When unstrained Fe3Ge (cubic, Pm-3m) is measured, the saturation moment per atom is 1.65 μB. When L12 Fe3Ge ((001) plane strained biaxially by +1.6%) is calculated with DFT-PBEsol, the net spin moment is 1.56 Bohr magnetons per atom.

We ran MACE-MPA-0 (machine-learned potential) on SnSiO4 (I-4, no. 82) ((001) plane strained biaxially by +4.5%) and found that its volume is 19.4 Å³ per atom.

We ran DFT-HSE06 on 2H-VTe2 (P63/mmc) and found that its calculated energy gap is 0.00 eV.

We ran DFT-PBEsol on Ca2CuO4 (I4/mmm, no. 139) and found that its density of states N(E) averaged over approximately EF ± 0.2 eV is 0.414 states/eV per atom, its Hill shear modulus is 67.87 GPa, its aggregate Young's modulus Y (VRH) is 174.1 GPa, its C11 is 236.7 GPa, its C12 is 60.26 GPa and its C13 is 83.07 GPa.

When Zn3Sn2SiP6 (C2, no. 5) is calculated with PET-OMat-S (machine-learned potential), the bulk modulus B0 is 70 GPa.

When RbAsSe3 (Immm, no. 71) is calculated with DFT-HSE06, the volume is 34.8 Å³ per atom.

We ran DFT-r2SCAN on KRbLaYTeS3 (Pm, no. 6) and found that its total (electronic + ionic) dielectric constant is 12.4.

When Sc6Pd3LiAg2 (Immm) is calculated with DFT-r2SCAN, the mass density is 5.999 g cm⁻³, the average nearest-neighbor distance ⟨dNN⟩ is 2.858 Å, the unit cell dimension a is 4.701 Å, the cell length b is 6.747 Å, the lattice parameter c is 14.17 Å and the average distance d_avg from Ag to the 8 nearest atoms is 2.899 Å.